Calculated properties

## film of NaCl-type PaN(110) on cubic CrN(100)
r²SCAN+rVV10 results
shortest film–substrate distance: 2.26 Å
interface dipole barrier: -0.89 eV